Computed values

At the DFT-PBEsol level, tetragonal Co3Rh3MoTi (space group P4mm, No. 99) (+0.8% biaxial strain parallel to (001)) shows a calculated band-gap energy of 0.00 eV.

Measurements on SiO2 (P6222) find a shear modulus of 41.5 GPa (high quartz, high-temperature phase), a Young's modulus of 99.1 GPa (beta quartz), a Poisson's ratio of 0.194 (high quartz, high-temperature phase) and a longitudinal speed of sound of 6.964 km/s (β-quartz, single crystal, 1000 K, Hill average from single-crystal constants, resonance). At the DFT-PBE level, SiO2 (space group P6222) shows a Hill shear modulus of 29.73 GPa, a VRH-averaged elastic modulus E of 83.10 GPa, a total energy with respect to the Pna21 structure of 11.45 meV/atom, a ν_H of 0.397 and a polycrystalline longitudinal sound velocity of 8.581 km/s.

According to SevenNet-0 (machine-learned potential), Ti3AlN (space group Pm-3m) (at 1.5 GPa) has a volume of 13.9 Å³/atom.

According to DFT-PBE, rhombohedral In2AlScO6 (space group R3, No. 146) (uniaxially strained by -4.5% along [0001], zero transverse strain) has an E_strained − E_unstrained of 17.78 meV/atom and a uniaxial stress (+ tensile, − compressive) of -11.07 GPa.

Measurements on unstrained TiN (Fm-3m) find a shear modulus of 173 GPa (Brillouin scattering) and a Young's modulus of 350 GPa. Measurements on unstrained TiN (cubic, Fm-3m) find a C11 of 625 GPa and a C12 of 165 GPa. According to DFT (LDA), TiN (space group Fm-3m) (on the lattice of HfN) has a density of states N(E) averaged over approximately E_F ± 0.2 eV of 0.522 states/eV per atom, a mean carrier speed at the Fermi energy of 5.983 10⁵ m/s, a Hill shear modulus of 111.8 GPa, a VRH-averaged elastic modulus E of 255.4 GPa, a C11 of 224.9 GPa and a C12 of 65.97 GPa.

According to DFT-PBE, monoclinic VTiHf2N4 (space group P2/m, No. 10) has a net magnetic moment μ of 0.12 μB/atom.

At the DFT (r2SCAN) level, monoclinic ZnCd2SSe2 (space group Cm, No. 8) (-1% biaxial strain parallel to (100)) shows a lattice parameter along the a axis of 15.48 Å, a unit cell dimension b of 4.106 Å, a unit cell dimension c of 9.913 Å, a mass per unit volume of 5.242 g/cm³, an average nearest-neighbor distance of 2.496 Å and a min. S–1NN distance of 2.379 Å.

According to DFT-PBEsol, trigonal Hf3Sr2BaO9 (space group P-3m1, No. 164) has an electron effective mass of 0.46 m_e.

At the DFT (LDA) level, trigonal Pb3Sn (space group P3m1, No. 156) (under 1 GPa) shows a mean carrier speed at the Fermi energy of 4.444 10⁵ m/s.

At the DFT-PBE level, Zn2Sn2P3As (space group C2) shows a volume of 24.2 Å³/atom.

At the DFT-PBEsol level, In2PBi (space group P3m1) shows a heat of formation of 0.02 eV/atom.

According to GFN1-xTB (tight binding), NbSi6C7 (space group R3m) has a calculated band-gap energy of 0.00 eV.

According to PBE+D3, trigonal AlIn2P2As (space group P3m1, No. 156) has a heat of formation of -0.34 eV/atom.

According to rev-vdW-DF2, monoclinic As4SeS (space group Pc, No. 7) (under 2 GPa) has a volume of 20.9 Å³/atom.

According to DFT-PBE, TiP-type HfP (space group P63/mmc) (remark: doubtful: it includes the strain energy of another functional's geometry) has a heat of formation of -1.31 eV/atom.

At the DFT-PBE level, LuScAl2O6 (space group Fm-3m) shows an electron effective mass of 0.65 m_e.